DFT results

At the r2SCAN level, an O atom (bonded to 1 In, 1 Ga and 1 Zn at 1.84 to 2.13 Å) in a-InGaZnO4 (cooling rate 3 K/ps) (defect-free, quenched sample 4) (remark: such values missed their lab check; a learned potential made the glass; the sign means little, as η is near 1) shows a ¹⁷O quadrupole coupling constant (C_Q) of -4.36 MHz and an asymmetry parameter η of the electric field gradient tensor of 1.